Computed values

CoSnF6 (R-3), (10-10) surface, 6.0 Å film
functional: MACE-MPA-0 (machine-learned potential)
surface energy: 0.48 J/m2

CoNi3Pd3 (Imm2)
functional: DFT-PBEsol
density of states within about 0.4 eV of the Fermi level: 1.324 states/eV per atom
spin polarisation near the Fermi level: -62.14 %
largest spin moment on one atom: 1.960 μB